Simulation summary

| formula | symmetry | case | functional | remark | largest spin moment on one atom [μB] |
|---|---|---|---|---|---|
| Li₄IrO₄ (101) surface | I4/m, no. 87 | slab thickness = 9.8 Å | TASK | not the ground state | 1.901 |